{"formula": "VW2", "sg": "I4/mmm", "xc": "DFT (PBEsol)", "electronic DOS in a window of about ±0.2 eV centered on the Fermi energy [states/eV per atom]": 0.435, "average Fermi velocity [10⁵ m/s]": 7.148, "free-carrier plasma energy averaged over all directions [eV]": 7.005, "basal-plane Drude plasma energy ħω_p [eV]": 7.088, "bare c-axis plasma frequency ωp,c [eV]": 6.837, "directionally averaged resistivity–mean free path product [10⁻¹⁶ Ω m²]": 8.594}
{"formula": "Cs₂PbZn₂Te₄", "sg": "C2/m, monoclinic", "xc": "DFT (PBEsol)", "remark": "doubtful", "hole effective mass (harmonic mean over directions) [m_e]": 0.880}
{"formula": "Ti₂RuSi₂", "sg": "Immm, orthorhombic", "case": "+0.8% equibiaxial strain in (001)", "xc": "DFT (PBEsol)", "theoretical electronic band gap [eV]": 0.0}
{"formula": "La2Cu", "sg": "P-3m1", "xc": "SOGGA", "remark": "doubtful", "average Fermi velocity [10⁵ m/s]": 3.119, "free-carrier plasma energy averaged over all directions [eV]": 3.680, "basal-plane Drude plasma energy ħω_p [eV]": 3.437, "directionally averaged resistivity–mean free path product [10⁻¹⁶ Ω m²]": 15.56, "ρ0λ within the basal plane [10⁻¹⁶ Ω m²]": 17.59}
{"formula": "EuSnSeTe", "sg": "R-3m, rhombohedral", "xc": "AM05+U+SOC", "magnetic moment per atom [μB per atom]": 1.7}
{"formula": "LaNi₄Sn", "sg": "Cmmm, orthorhombic", "xc": "DFT (PBEsol)", "heat of formation [eV per atom]": -0.4}
{"formula": "SrBi₂S₄", "sg": "Cmcm, orthorhombic", "xc": "r2SCAN+D4", "V/N [Å³ per atom]": 26}
{"formula": "VGeSi", "sg": "I4mm, tetragonal", "xc": "DFT-LDA", "elastic Debye temperature θD [K]": 629.9}
{"formula": "AgCuIn₂Te₄", "sg": "I-42m, tetragonal", "case": "(001)-plane biaxial strain: +2%, cell clamped out of plane", "xc": "r2SCAN meta-GGA", "softest optical mode frequency at q = 0 (negative if unstable) [1/cm]": 40.99}
{"formula": "In₃Al₂P₅", "sg": "I-4m2, tetragonal", "xc": "rVV10", "me* [m_e]": 0.09}
{"formula": "Hf₂W₃VC₆", "sg": "P3m1, trigonal", "xc": "AM05", "electronic DOS in a window of about ±0.4 eV centered on the Fermi energy [states/eV per atom]": 0.408}
{"formula": "Pd4InGaAl4", "sg": "C2/m", "case": "-3% uniaxial strain along [001]", "xc": "r2SCAN meta-GGA", "electronic DOS in a window of about ±0.2 eV centered on the Fermi energy [states/eV per atom]": 0.236, "strain energy [meV atom⁻¹]": 7.390, "σ_uniaxial (tensile > 0) [GPa]": -4.836}
{"formula": "CaCrF₆", "sg": "R-3m, rhombohedral", "xc": "r2SCAN meta-GGA", "magnetic moment per atom [μB per atom]": 0.2}
{"formula": "Ni₉CdIn₂", "sg": "P-3m1, trigonal", "xc": "HISS", "remark": "doubtful: the cell isn't fully relaxed", "electronic DOS in a window of about ±0.4 eV centered on the Fermi energy [states/eV per atom]": 0.265, "spin polarisation near the Fermi level [%]": -17.85, "largest single-site spin moment (m_max) [μB]": 0.989}
{"formula": "CaO", "sg": "P6₃/mmc, hexagonal", "case": "+1.5% equibiaxial strain in (0001)", "xc": "r2SCAN meta-GGA", "strain energy [meV atom⁻¹]": 5.257, "average in-plane stress (σxx + σyy)/2 (tensile > 0) [GPa]": 3.979}
{"formula": "FeRh₂In", "sg": "P4/mmm, tetragonal", "xc": "MACE-MPA-0 (machine-learned potential)", "elastic modulus C44 [GPa]": 89.46, "Poisson's ratio (Voigt–Reuss–Hill average)": 0.335}